* Pb5SSe3Te (space group I4mm), -1.5% [001] uniaxial strain: HSE06 (remark: without LO-TO splitting) highest zone-center phonon 201 cm-1
* CsTlHfF6 (space group P312): LDA formation energy -3.30 eV/atom